* hydroxylated m-ZrO2(-111) with 4.5 bridging OH/nm², reaction MoCl5 → MoCl4* + Cl* at a full inhibitor layer of ethanol (bound by EtOH + OH* → C2H5O* + H2O; 4.5 per nm²), less one molecule per cell,, A = 1.33 nm² per cell: optB88-vdW//r²SCAN+rVV10 (remark: not checked against measurements; in the adsorbed product the ligand only bridges to the surface; other bonds change too) reaction energy to the adsorbed products, relative to the separated reactants -2.67 eV
* bare cobalt(0001), reaction CoCp(CO)2 → C7H4CoO2* + H* (by C-H scission; CoCp(CO)2 = dicarbonyl(cyclopentadienyl)cobalt), A = 0.84 nm² per cell: r²SCAN+rVV10 lower limit of the transition-state imaginary frequency 958 cm^-1
* non-crystalline SiO2 with 4.1 surface OH groups per square nanometer, reaction O-[C3H9Si]* + Mn(iPr-amd)2 → O-Mn(iPr-amd)* + [C3H9Si]iPr-amd (Mn(iPr-amd)2 = bis(N,N'-diisopropylacetamidinato)manganese) at a full inhibitor layer of (dimethylamino)trimethylsilane (bound by SiMe3(NMe2) + H* → SiC3H9* + C2H7N; 2.8 per nm²), less one molecule per cell,, at a gas pressure of 10 Pa, in a 1.45 nm² simulation cell: transition-state theory on HSE06-D3(BJ)//r²SCAN+rVV10 (remark: not checked against measurements; a higher saddle may lie on the way; an unconfirmed saddle; crowded by its periodic images; one patch of a glass that a learned potential made; the slab has a lower form; with estimated vibrations) log10 of the net rate per site in s⁻¹ at 150 °C, ignoring competing reactions -33.0, log10 of the net rate per site in s⁻¹ at 250 °C, ignoring competing reactions -27.8, log10 of the net rate per site in s⁻¹ at 350 °C, ignoring competing reactions -24.3
* clean (001) surface of C54-TiSi2, reaction [C4H7O]* + Hf(NMe2)4 → NMe2* + [C4H7O]Hf(NMe2)3* (Hf(NMe2)4 = tetrakis(dimethylamido)hafnium) at a full inhibitor layer of butanal (bound by butanal → C4H7O* + H*; 3.8 per nm²), at a gas pressure of 10 Pa, in a 1.57 nm² simulation cell: transition-state theory on optB88-vdW//r²SCAN+rVV10 (remark: not checked against measurements; from a constrained structure, not a true saddle; the slab has a lower form; with estimated vibrations) log10(k/s⁻¹) from the adsorbed state at 250 °C -7.5
* bare Ru(0001), bis(ethylcyclopentadienyl)ruthenium adsorbed on a full inhibitor layer of (tert-butyl)(dimethylamino)dimethylsilane (bound by SiMe2(tBu)(NMe2) → SiC8H20N* + ½ H2; 1.9 per nm²), 1.57 nm² cell: transition-state theory on optB88-vdW//r²SCAN+rVV10 (remark: not checked against measurements; with estimated vibrations) activation energy for molecular desorption from the Arrhenius equation at 250 °C 0.94 eV, log10 of the rate coefficient for molecular desorption in s⁻¹ at 150 °C 7.0, log10 of the rate coefficient for molecular desorption in s⁻¹ at 250 °C 9.2, log10 of the rate coefficient for molecular desorption in s⁻¹ at 350 °C 10.6
* H-passivated 4H-SiC(0001) with one H atom per top-layer Si, MoCl5 adsorbed, at a gas pressure of 10 Pa, in a 0.98 nm² simulation cell: transition-state theory on HSE06-D3(BJ)//r²SCAN+rVV10 (remark: not checked against measurements; on the hexagonally stacked one of this polytype's two terraces) log10 of the equilibrium fractional coverage by the intact molecule at 250 °C, ignoring reactions -8.0
* amorphous InGaZnO4 with 6.9 OH per nm², reaction RuCp2 → Ru(C5H5)* + C5H5* (RuCp2 = bis(cyclopentadienyl)ruthenium), 1.16 nm² cell, gas at 10 Pa: transition-state theory on rev-vdW-DF2//r²SCAN+rVV10 (remark: this method missed its lab check on sticking probabilities; one patch of a glass that a learned potential made; other bonds change too; the product can fall back, so it assumes a further step that takes 1 s; the saddle may be that of another motion; the slab has a lower form; with estimated vibrations) log10 of the net rate per site in s⁻¹ at 150 °C, ignoring competing reactions -29.2, log10 of the net rate per site in s⁻¹ at 250 °C, ignoring competing reactions -26.3, log10 of the net rate per site in s⁻¹ at 350 °C, ignoring competing reactions -24.3, log10 of the net rate per site in s⁻¹ at 450 °C, ignoring competing reactions -22.8
* bare Cu(100), MoCl5 adsorbed on a full inhibitor layer of butanethiol (bound by BuSH → C4H9S* + ½ H2; 5.9 per nm²), less one molecule per cell,, 1.01 nm² cell: r²SCAN+rVV10 (remark: it binds more strongly between the inhibitors; the adsorbed precursor is ionized, so this holds only at about one per cell; the reference layer relaxed to a lower form) shortest Cl–H distance between the molecule and an inhibitor (Cl in the molecule, H in the inhibitor) 2.67 Å, h(Mo) of the precursor above the uppermost heavy atom of the unperturbed layer 0.9 Å, net molecular charge in the adsorbed state (Bader partitioning) -0.70 e